Simulation summary

At the HSE12s level, MgBeGe$_{2}$As$_{4}$ (space group I-4) shows a calculated minimum vertical band gap of 1.578 eV and a hole effective mass (harmonic mean over directions) of 0.211 m0.

At the PBEsol level, NbAgIn$_{2}$ (space group P4/mmm) shows a ρ(300 K) of 10.5 μΩ cm.

At the r2SCAN level, HfNb$_{3}$ (space group Fm-3m) shows a density of states within about 0.2 eV of the Fermi energy of 1.585 states/eV per atom, a Fermi-surface average of v$_{F}$ of 4.636 10⁵ m/s, a Drude plasma energy ħω_p averaged over directions of 7.735 eV and a product of resistivity and electron mean free path, averaged over directions of 4.350 10⁻¹⁶ Ω m².

According to r2SCAN, orthorhombic Cu$_{3}$Ge has a distance from copper to the furthest atom in its first coordination sphere of 2.665 Å.

At the BEEF-vdW level, TiAuB (space group Cmcm) (on the lattice of TiCuB) shows a density of states within about 0.2 eV of the Fermi energy of 0.321 states/eV per atom.

According to r2SCAN, Sr$_{2}$SnO$_{4}$ (space group Pbam) has a static dielectric constant of 11.8.

At the rMS-RPBEl level, Y3Au2Ga (space group P4/mmm) (+0.75% uniaxial strain along [100]) shows a mean atomic volume of 23.3 Å³ per atom.

According to GAM, NaGeCl$_{3}$ (space group R3c) has an elastic modulus C$_{13}$ of 6.04 GPa, an elastic modulus C$_{33}$ of 11.85 GPa, an elastic modulus C$_{44}$ of 4.95 GPa, a Poisson's ratio ν$_{H}$ in the Hill approximation of 0.307, an aggregate compressional wave velocity V$_{P}$ of 2.546 km/s and a polycrystalline transverse sound velocity of 1.344 km/s.

At the vdW-DF-cx level, Ti$_{2}$W$_{2}$C$_{3}$ (space group I4/mmm) shows a formation energy per atom of -0.43 eV per atom.

According to MACE-MPA-0 (machine-learned potential), Na$_{2}$AuCuTe$_{2}$ (space group P-6m2) has a B$_{0}$ of 35 GPa.

At the r2SCAN level, HfCo$_{3}$B (space group Pm-3m) shows a mean atomic volume of 11.2 Å³ per atom.

According to RS-DDH, K$_{2}$TiTeO$_{6}$ (space group Fm-3m) has a calculated minimum vertical band gap of 3.387 eV.

At the HSE03+SOC level, TiCuZnAl (space group F-43m) shows a lowest q = 0 optical phonon frequency ν$_{opt}$ (minus sign if imaginary) of 141.1 cm-1.

According to r2SCAN, CaAl$_{2}$SiGeO$_{8}$ (space group P3) has a mean atomic volume of 13.2 Å³ per atom.

At the PET-OMat-S (machine-learned potential) level, InGaN2 (space group R-3m) shows a lowest q = 0 optical phonon frequency ν$_{opt}$ (minus sign if imaginary) of 117.9 cm-1.

At the r2SCAN level, ZrPS (space group P4/nmm) shows a ρ$_{ph}$(300 K) in the ab plane of 27.58 μΩ cm, a c-axis resistivity due to electron-phonon scattering at 300 K of 215.8 μΩ cm, a λ$_{ep}$ of 0.671 and an electron mean free path at 300 K of 4.036 nm.